{"compound": "BaTiP2", "space_group": "Cmcm", "method": "LDA", "remark": "doubtful: it includes the strain energy of another functional's geometry", "enthalpy of formation [eV per atom]": -1.03}
{"compound": "Hg2Mg2SeTe3", "space_group": "P3m1", "method": "MACE-MPA-0 (machine-learned potential)", "enthalpy of formation [eV per atom]": -0.55}
{"compound": "Mn2Ni3", "space_group": "I4/mmm", "method": "BEEF-vdW", "remark": "not the ground state; doubtful: it includes the strain energy of another functional's geometry", "enthalpy of formation [eV per atom]": -0.06}
{"compound": "In3Ga3S2Te4", "space_group": "Cm", "method": "rev-vdW-DF2", "enthalpy of formation [eV per atom]": -0.37}
{"compound": "Ru3Pd3Al5In", "space_group": "Cmm2", "method": "LAK", "remark": "doubtful: it includes the strain energy of another functional's geometry", "enthalpy of formation [eV per atom]": -0.72}
{"compound": "ScAsTe", "space_group": "P4/nmm", "method": "LDA", "enthalpy of formation [eV per atom]": -1.07}
{"compound": "SrMg2Hg6", "space_group": "Immm", "method": "r²SCAN", "enthalpy of formation [eV per atom]": -0.27}
{"compound": "Sr3Ag2Zn2As4", "space_group": "P-3m1", "method": "PET-MAD-S 1.6 (machine-learned potential)", "enthalpy of formation [eV per atom]": -0.85}
{"compound": "Au4CuBi4", "space_group": "I-42m", "method": "HSE06", "enthalpy of formation [eV per atom]": 0.05}
{"compound": "WPt3Se8", "space_group": "C2/m", "method": "optB88-vdW", "remark": "doubtful: it includes the strain energy of another functional's geometry", "enthalpy of formation [eV per atom]": -0.22}
{"compound": "KVSe2", "space_group": "P63/mmc", "method": "SG4", "enthalpy of formation [eV per atom]": -0.84}
{"compound": "SnSe (tin selenide)", "space_group": "R-3m", "lab value": "SnSe (Pnma): formation enthalpy -88.6 kJ/mol", "method": "rVV10", "enthalpy of formation [eV per atom]": -0.40}
{"compound": "Co3AgAl3", "space_group": "I4mm", "method": "PBEsol", "enthalpy of formation [eV per atom]": -0.12}
{"compound": "TlGeTe3", "space_group": "P21/m", "method": "r²SCAN", "remark": "doubtful: it includes the strain energy of another functional's geometry", "enthalpy of formation [eV per atom]": 0.02}
{"compound": "HfCr4Ga3", "space_group": "P4/mmm", "method": "PBEsol", "enthalpy of formation [eV per atom]": 0.12}
{"compound": "Ga7N3Sb2As2", "space_group": "P1", "method": "r²SCAN", "enthalpy of formation [eV per atom]": -0.19}
{"compound": "Nb5Mo4Fe", "space_group": "P4/mmm", "method": "AM05", "remark": "doubtful: it includes the strain energy of another functional's geometry", "enthalpy of formation [eV per atom]": -0.10}
{"compound": "Pt2CoNiGe2", "space_group": "P-4m2", "method": "r²SCAN", "enthalpy of formation [eV per atom]": -0.29}
{"compound": "Ag4TiGeSe2Te4", "space_group": "Cm", "method": "r²SCAN-L", "remark": "doubtful: it includes the strain energy of another functional's geometry", "enthalpy of formation [eV per atom]": -0.27}
{"compound": "BSF", "space_group": "Amm2", "method": "rev-vdW-DF2", "enthalpy of formation [eV per atom]": -1.48}
{"compound": "WPd8", "space_group": "I4/mmm", "method": "r²SCAN", "enthalpy of formation [eV per atom]": -0.12}
{"compound": "V3Si5C8", "space_group": "P3m1", "method": "PBEsol", "enthalpy of formation [eV per atom]": 0.02}
{"compound": "TaNi3", "space_group": "Pmmn", "method": "PBEsol", "enthalpy of formation [eV per atom]": -0.38}
{"compound": "Cu5Si (pentacopper silicide)", "space_group": "Amm2", "method": "PBEsol", "enthalpy of formation [eV per atom]": -0.04}
{"compound": "RbKNaSb", "space_group": "P-3m1", "method": "PET-MAD-S 1.6+D3(BJ) (machine-learned potential)", "enthalpy of formation [eV per atom]": -0.59}
{"compound": "La5SbBi4", "space_group": "I4/m", "method": "vdW-DF3-opt1", "enthalpy of formation [eV per atom]": -1.15}
{"compound": "La4Pt3Zn", "space_group": "Pmm2", "method": "PET-OMat-S (machine-learned potential)", "enthalpy of formation [eV per atom]": -0.96}
{"compound": "MgFeO2", "space_group": "P4/mmm", "method": "RPA@r²SCAN", "enthalpy of formation [eV per atom]": -2.19}
{"compound": "TiSnSe2Te2", "space_group": "P2/m", "method": "r²SCAN+D3(BJ)", "enthalpy of formation [eV per atom]": -0.62}
{"compound": "Hf4MoIr3", "space_group": "I4/mmm", "method": "MS1", "enthalpy of formation [eV per atom]": -0.83}
{"compound": "V4Pd5Pt3", "space_group": "C2", "method": "PET-OMat-S (machine-learned potential)", "enthalpy of formation [eV per atom]": -0.40}
{"compound": "C7H4Br2Se", "space_group": "P21/m", "method": "rVV10", "enthalpy of formation [eV per atom]": 0.08}